First-principles data

Within r²SCAN, Sc3BS6 in Cmc21 is found to have an electron density of states mass of 1.9 m_e, an effective density of conduction states at 300 K of 6.8e+19 per cm³, a distance to the next conduction band of 0.40 eV, a hole mass of 0.82 m_e, a hole density of states mass of 2.3 m_e and an effective density of valence states at 300 K of 8.6e+19 per cm³. Within r²SCAN, Hf5In3 in P4/mmm is found to have a volume of 21.9 Å³ per atom. Ba2SrIn2As4 in C2/m was studied in r2SCAN+rVV10, where its elastic constant (C11) equals 73.1 GPa, its elastic constant (C12) equals 23.0 GPa, its elastic constant (C13) equals 20.3 GPa, its elastic constant (C22) equals 90.3 GPa, its elastic constant (C23) equals 27.5 GPa and its elastic constant (C33) equals 76.3 GPa. TlCu2Te2 in I4/mmm was studied in r²SCAN, where its mean Bader charge (Tl) equals 0.50 e, its mean Bader charge (Cu) equals 0.23 e and its mean Bader charge (Te) equals -0.48 e. Within r²SCAN, HfCuZn in Immm is found to have a quadrupole coupling size (Cu) of 30.2 MHz, a highest NQR line (Cu) of 15.1 MHz, a field gradient Vzz (Zn) of 7.74 ×10²¹ V/m², a field gradient's asymmetry (Zn) of 0.10, a quadrupole coupling size (Zn) of 22.8 MHz and a highest NQR line (Zn) of 6.84 MHz. Within r²SCAN, La3Mg2In4 in C2/m is found to have a plasma frequency of 2.34 eV, a rms Fermi velocity of 3.39 ×10⁵ m/s, a resistivity times mean free path of 31.7 ×10⁻¹⁶ Ω m², a lowest plasma frequency of 1.72 eV, a highest plasma frequency of 2.66 eV and a resistivity times mean free path along best axis of 24.0 ×10⁻¹⁶ Ω m². Within r2SCAN+U, CsScVF6 in Imma is found to have a field gradient Vzz (Cs) of -1.58 ×10²¹ V/m², a field gradient's asymmetry (Cs) of 0.88, a quadrupole coupling size (Cs) of 0.131 MHz, a highest NQR line (Cs) of 0.026 MHz, a field gradient Vzz (Sc) of 2.63 ×10²¹ V/m² and a field gradient's asymmetry (Sc) of 0.37. Within r²SCAN, KBaZnF6 in P312 is found to have a nearest neighbours (Zn–F) of 1.95 Å, a nearest neighbours (K–F) of 2.55 Å and a nearest neighbours (Ba–F) of 2.60 Å. Within r2SCAN+rVV10, NiIrSe4 in C2/m is found to have a width of hyperbolic range of 0.00 eV and a mean interband ε2 from 800 to 2500 nm of 32. Within r²SCAN, Ca8Pd5Pt in I-4 is found to have a nearest neighbours (Ca–Pd) of 2.90 Å and a nearest neighbours (Ca–Pt) of 2.90 Å. Within r²SCAN, ScFe2Pt9 in P4/mmm is found to have an energy of formation of -0.57 eV per atom. Within r²SCAN, Rh4InSn6 in I-42m is found to have a states at Fermi level with spin-orbit coupling of 0.37 per eV per atom. Within r²SCAN, Ba5Pt in Cm is found to have a log moment slope with log volume of -0.16 and a hydrostatic bulk modulus of 11.0 GPa. Within r2SCAN+rVV10, K2LiTaSe4 in Fddd is found to have a volume of 29.8 Å³ per atom. SrCaZn2In2 in P-3m1 was studied in r²SCAN, where its bulk modulus equals 43 GPa. Within r²SCAN, La2Pd5Zn2 in P4/mmm is found to have a volume of 18.9 Å³ per atom.